the cesium gadolinium zinc telluride CsGdZnTe₃ [Cmcm] was studied in r2SCAN+rVV10, where its average spin moment m_s per Gd site including the moments it induces equals 7 Bohr magnetons.